Simulation summary

compound, case, functional, remark, result
Al(Me-amd)(CH3)2 adsorbed on Ru(10-15), "Me-amd: N,N'-dimethylacetamidinate", rev-vdW-DF2, "some starts fell apart, so it may be short-lived", minimum adsorbate–surface Al–Ru distance 2.50 angstrom; minimum adsorbate–surface C–Ru distance 2.35 angstrom; minimum adsorbate–surface N–Ru distance 2.06 angstrom; maximum Al–C bond distance in the adsorbate 2.10 angstrom; intramolecular Al–N bond length of the adsorbed species 2.04 angstrom; maximum C–N bond distance in the adsorbate 1.48 angstrom
Al(CH3)3 on the Al-terminated (100) surface of RuAl precovered with 22.3 Ru/nm², 1.07 nm² surface supercell, rev-vdW-DF2, the program warned about an electronic state; an adsorbed state may be short-lived; it may split as it lands; the layer is metastable, minimum adsorbate–surface Al–Ru distance 2.48 angstrom; minimum adsorbate–surface C–Ru distance 2.15 angstrom; maximum Al–C bond distance in the adsorbate 2.43 angstrom